{"compound": "melt-quenched amorphous InGaZnO4 (quench rate 270 K/ps)", "system": "O atom (bonded to 2 In and 1 Zn; 2.42 Å from the defect) at an O vacancy (charge +2; the missing O was bonded to 3 In; nearest metals In at 2.3 Å, In at 2.5 Å, In at 2.7 Å, In at 3.2 Å and Ga at 3.5 Å)", "method": "r2SCAN", "remark": "not checked against measurements; a learned potential made the glass; without the cell's charged background, about 0.2 eV higher per unit of positive charge; with the core hole its sign may differ", "O 1s binding energy shift in the initial-state approximation, relative to the O mean in the pristine film [eV]": -0.10, "initial-state O 1s core-level shift (CLS) from the same atom's binding energy in the pristine structure [eV]": 0.40}
{"compound": "amorphous In-Zn oxide (In:Zn = 1:3)", "system": "O atom (neighbours Zn at 1.90 Å (which has 4 O), Zn at 1.95 Å (4 O), Zn at 2.13 Å (4 O), In at 2.15 Å (6 O); 2.44 Å from the defect) at interstitial H (charge -1; as H on metal; nearest metals Zn at 1.7 Å, Zn at 1.7 Å, Zn at 2.6 Å, Zn at 2.6 Å and Zn at 2.7 Å)", "method": "r2SCAN", "remark": "not checked against measurements; a learned potential made the glass; usually not the lowest form at this charge; without the cell's charged background, about 0.2 eV higher per unit of positive charge; with the core hole its sign may differ", "O 1s binding energy shift in the initial-state approximation, relative to the O mean in the pristine film [eV]": -0.45, "initial-state O 1s core-level shift (CLS) from the same atom's binding energy in the pristine structure [eV]": -0.85}
{"compound": "non-crystalline In-Zn oxide of metal composition In:Zn = 1:1", "system": "O atom (bonded to 2 In and 1 Zn; 2.67 Å from the defect) at an O vacancy (charge +2; the missing O was bonded to 2 In and 1 Zn; nearest metals In at 2.0 Å, In at 2.1 Å, Zn at 2.8 Å, Zn at 3.3 Å and Zn at 3.5 Å)", "method": "r2SCAN", "remark": "not checked against measurements; a learned potential made the glass; without the cell's charged background, about 0.2 eV higher per unit of positive charge; with the core hole its sign may differ", "O 1s binding energy shift in the initial-state approximation, relative to the O mean in the pristine film [eV]": -0.17, "initial-state O 1s core-level shift (CLS) from the same atom's binding energy in the pristine structure [eV]": 0.23}
{"compound": "non-crystalline In–Ga–Zn oxide with [In]:[Ga]:[Zn] = 1:1:4", "system": "O atom (bonded to 2 In and 2 Zn; 3.09 Å from the defect) at interstitial H (charge -1; as H on metal; nearest metals In at 1.8 Å, Ga at 2.4 Å, Zn at 2.6 Å, Zn at 2.7 Å and Ga at 3.3 Å)", "method": "r2SCAN", "remark": "not checked against measurements; a learned potential made the glass; usually not the lowest form at this charge; without the cell's charged background, about 0.2 eV higher per unit of positive charge; with the core hole its sign may differ", "O 1s binding energy shift in the initial-state approximation, relative to the O mean in the pristine film [eV]": -0.21, "initial-state O 1s core-level shift (CLS) from the same atom's binding energy in the pristine structure [eV]": -0.32}